formula, space group, method, electron effective mass m* [m₀]
trigonal YInN2, "P3m1, No. 156", PBEsol, 0.12